First-principles data

HSE06-D3(BJ)//r2SCAN+rVV10 predicts that the reaction Hf(OCH3)2* + F* + CH3OH(g) → Hf(OCH3)3* + HF(g) at a top Hf atom (originally bonded to 6 F) on HfF4(100) facet (1.52 nm² surface cell) (remark: not checked against measurements; a state may be metastable) has a reaction energy of ligand uptake of 0.43 eV.

HSE06-D3(BJ)//r2SCAN+rVV10 gives the reaction In(CH3)* + F* + CH4(g) → In(CH3)2* + HF(g) at a top In atom (originally bonded to 3 O and 3 F) on fluorinated In2O3(111) surface of the bixbyite phase at a F coverage of 3.4 nm⁻² (1.78 nm² surface cell) (remark: not checked against measurements; a state may be metastable) a reaction energy of ligand uptake of 2.92 eV.

r2SCAN+rVV10 predicts that the reaction Zr* + CO(g) → Zr(CO)* at a top Zr atom (originally bonded to 6 F) on β-ZrF4(100) surface (1.54 nm² surface cell) (remark: not checked against measurements) has a reaction energy of ligand uptake of -0.49 eV.

r2SCAN+rVV10 gives the reaction AlCl3* + NH3(g) → AlCl3(NH3)* at a top Al atom (originally bonded to 3 O) on bare (0001) surface of α-Al2O3 (1.37 nm² surface cell) (remark: not checked against measurements; a state may be metastable) a reaction energy of ligand uptake of 1.04 eV.

ωB97M-V//r2SCAN+rVV10 gives the reaction Sc(NMe2)* + F* + HNMe2(g) → Sc(NMe2)2* + HF(g) at a top Sc atom (originally bonded to 5 F) on ScF3(100) at its fivefold site (1.62 nm² surface cell) (remark: not checked against measurements; a state may be metastable) a reaction energy of ligand uptake of 1.53 eV.

ωB97M-V//r2SCAN+rVV10 gives the reaction Y(CH3)2* + F* + Al(CH3)3(g) → Y(CH3)3* + AlF(CH3)2(g) at a top Y atom (originally bonded to 3 O and 3 F) on fluorinated Y2O3(111) surface of the bixbyite phase at a F coverage of 3.1 nm⁻² (1.94 nm² surface cell) (remark: not checked against measurements; a state may be metastable) a reaction energy of ligand uptake of 0.93 eV.

rev-vdW-DF2//r2SCAN+rVV10 gives the reaction Hf(CH3)* + F* + CH4(g) → Hf(CH3)2* + HF(g) at a top Hf atom (originally bonded to 5 F and 1 O) on amorphous HfO2 with 6.7 F/nm² (1.19 nm² surface cell) (remark: not checked against measurements; a state may be metastable; one patch of a glass that a learned potential made; the surface is metastable, as it has a lower form) a reaction energy of ligand uptake of 2.64 eV.

r2SCAN+rVV10 predicts that the reaction La* + Cl* + CH3COOH(g) → La(CH3COO)* + HCl(g) at a top La atom (originally bonded to 8 Cl) on LaCl3(10-10) facet (1.96 nm² surface cell) (remark: not checked against measurements) has a reaction energy of ligand uptake of -0.40 eV.

ωB97M-V//r2SCAN+rVV10 predicts that the reaction Al(NMe2)2* + F* + HNMe2(g) → Al(NMe2)3* + HF(g) at the added Al atom (originally bonded to 5 F) on α-AlF3(01-12) with one added AlF3 unit (1.92 nm² cell) (remark: not checked against measurements) has a reaction energy of ligand uptake of 1.23 eV.

rev-vdW-DF2//r2SCAN+rVV10 gives the reaction Y* + F* + H2(g) → YH* + HF(g) at a top Y atom (originally bonded to 8 F) on YF3(010) facet (1.66 nm² surface cell) (remark: not checked against measurements) a reaction energy of ligand uptake of 2.39 eV.

rev-vdW-DF2//r2SCAN+rVV10 predicts that the reaction La* + F* + HBr(g) → LaBr* + HF(g) at a top La atom (originally bonded to 9 F) on LaF3(0001) facet (1.33 nm² surface cell) (remark: not checked against measurements) has a reaction energy of ligand uptake of -0.14 eV.

HSE06-D3(BJ)//r2SCAN+rVV10 predicts that the reaction Hf(C2H5)* + F* + C2H6(g) → Hf(C2H5)2* + HF(g) at a top Hf atom (originally bonded to 6 F) on amorphous HfF4 (a-HfF4) (1.39 nm² surface cell) (remark: not checked against measurements; one site of one small amorphous model) has a reaction energy of ligand uptake of 2.26 eV.

rev-vdW-DF2//r2SCAN+rVV10 gives the reaction Zn(SCH3)* + F* + CH3SH(g) → Zn(SCH3)2* + HF(g) at a top Zn atom (originally bonded to 4 F and 1 O) on fluorinated ZnO(10-10) in the wurtzite structure, 11.9×10¹⁴ F/cm² (1.34 nm² surface cell) (remark: not checked against measurements; the surface is metastable, as it has a lower form) a reaction energy of ligand uptake of -0.25 eV.

HSE06-D3(BJ)//r2SCAN+rVV10 predicts that the reaction Ti(tfac)* + Htfac(g) → Ti(tfac)2* + H* (on O) (tfac = trifluoroacetylacetonate) at a top Ti atom (originally bonded to 5 O) on bare rutile-phase TiO2(110) slab (1.15 nm² surface cell) (remark: not checked against measurements; a state may be metastable; sensitive to the slab's thickness) has a reaction energy of ligand uptake of -0.38 eV.

RPBE//r2SCAN+rVV10 gives the reaction Zr(OCH3)* + CH3OH(g) → Zr(OCH3)2* + H* (on O) at a top Zr atom (originally bonded to 6 O) on bare (-111) surface of monoclinic ZrO2 (1.33 nm² surface cell) (remark: not checked against measurements) a reaction energy of ligand uptake of -0.37 eV.

RPBE//r2SCAN+rVV10 gives the reaction In(acac)2* + F* + Hacac(g) → In(acac)3* + HF(g) at a top In atom (originally bonded to 6 F) on InF3(01-12) facet (1.17 nm² surface cell) (remark: not checked against measurements; a state may be metastable; crowded by its periodic images) a reaction energy of ligand uptake of 2.19 eV.

RPBE//r2SCAN+rVV10 predicts that the reaction Ga(CH3)2* + F* + CH4(g) → Ga(CH3)3* + HF(g) at a top Ga atom (originally bonded to 6 F) on six-coordinated surface site of GaF3(01-12) (2.01 nm² surface cell) (remark: not checked against measurements; a state may be metastable) has a reaction energy of ligand uptake of 1.82 eV.

r2SCAN+rVV10 predicts that the reaction Ga* + F* + HBr(g) → GaBr* + HF(g) at a top Ga atom (originally bonded to 3 F and 2 O) on fluorinated β-Ga2O3(010) with 11.6×10¹⁴ F/cm² (1.37 nm² surface cell) (remark: not checked against measurements; the surface is metastable, as it has a lower form) has a reaction energy of ligand uptake of -0.59 eV.

HSE06-D3(BJ)//r2SCAN+rVV10 predicts that the reaction Si* + F* + HNMe2(g) → Si(NMe2)* + HF(g) at a top Si atom (originally bonded to 3 O and 1 F) on α-cristobalite SiO2(101) with an F coverage of 4.9 nm⁻² (1.63 nm² surface cell) (remark: not checked against measurements) has a reaction energy of ligand uptake of 0.57 eV.

HSE06-D3(BJ)//r2SCAN+rVV10 gives the reaction Mg(acac)* + F* + Hacac(g) → Mg(acac)2* + HF(g) at a top Mg atom (originally bonded to 5 F) on MgF2(110) (1.58 nm² cell) (remark: not checked against measurements; a state may be metastable) a reaction energy of ligand uptake of 0.22 eV.

RPBE//r2SCAN+rVV10 gives the reaction Ni(py)* + pyridine(g) → Ni(py)2* (py = pyridine) at a top Ni atom (originally bonded to 5 Cl) on NiCl2(10-14) (1.44 nm² cell) (remark: not checked against measurements; its electronic state is in doubt) a reaction energy of ligand uptake of 0.54 eV.

RPBE//r2SCAN+rVV10 gives the reaction Zn(CH3)* + F* + CH4(g) → Zn(CH3)2* + HF(g) at the added Zn atom (originally bonded to 5 F) on ZnF2(110) with one added ZnF2 unit (1.65 nm² cell) (remark: not checked against measurements; a state may be metastable) a reaction energy of ligand uptake of 2.38 eV.

r2SCAN+rVV10 gives the reaction Zn* + THF(g) → Zn(THF)* at a top Zn atom (originally bonded to 4 Cl) on δ-phase ZnCl2(100) (1.82 nm² surface cell) (remark: not checked against measurements) a reaction energy of ligand uptake of -0.71 eV.